DFT results

| crystal | space group | system | functional | result |
|---|---|---|---|---|
| orthorhombic ordered Sc0.25Ga0.25Al0.5N | Cmmm | - | PBE0 | calculated direct band gap 4.299 eV |
| monoclinic BeSe4Zn3 | Pm | - | DFT (LDA) | calculated direct band gap 1.554 eV |
| rhombohedral ordered ZnSi0.5Ge0.5Se3 | R3 | +1.5% uniaxial strain along [0001] | HSE06+D3(BJ) | average volume per atom 20.9 Å³ per atom |
| rhombohedral Cu2MgSr | R-3m | - | DFT (r2SCAN) | ρλ figure of merit for basal-plane transport 10.21 10⁻¹⁶ Ω m²; c-axis resistivity–mean free path product 22.42 10⁻¹⁶ Ω m² |
| cubic AgPdRhZn | F-43m | - | PET-MAD-S 1.6 (machine-learned potential) | B0 156 GPa |
| orthorhombic Au2I4RbTl | I222 | - | rev-vdW-DF2 | average volume per atom 39.5 Å³ per atom |
| tetragonal Mg2Pt2Y | I4/mmm | - | DFT-PBEsol | min. optical phonon freq. at Γ (imag. as negative) 81.40 1/cm |
| rhombohedral nickel(II) telluride | R3m | on the lattice of PdTe | HSEsol | average DOS within approximately ±0.2 eV of the Fermi level 0.343 states/eV per atom |
| hexagonal InPTi2 | P63/mmc | - | hybrid DFT (HSE06) | calculated band gap 0.00 eV |
| orthorhombic Au2CaSrZn | Imm2 | - | DFT-PBEsol | average DOS within approximately ±0.2 eV of the Fermi level 0.452 states/eV per atom |
| monoclinic Pb5Si3 | Cm | on the lattice of Sn5Si3 | r²SCAN+SOC | calculated band gap 0.00 eV |
| trigonal Ga2HfN2V3 | P3m1 | - | DFT-PBEsol | average volume per atom 12.3 Å³ per atom |